Calculated properties

When L12 Pt3Ni (space group Pm-3m) (shear strain of +2.25% between the [110] and [001] directions) is calculated with r2SCAN+rVV10 (remark: doubtful: the run may have ended in a false, metastable or unconverged electronic or spin state), the net magnetization is 0.43 Bohr magnetons per atom. When As3 Mo1 Ta1 W1 (space group R3) (cell parameters taken from TaWMoP3) is calculated with HISS+SOC, the DOS within ~0.2 eV of EF is 0.369 states/eV per atom. When O6 Pb1 Sn2 Sr1 (space group Imm2) is calculated with r2SCAN, the formation enthalpy is -2.06 eV/atom. When Rb2Pt (space group Fm-3m) is calculated with MACE-MPA-0+D3(BJ) (machine-learned potential) (remark: without LO-TO splitting), the highest Γ-point phonon frequency is 72 cm-1.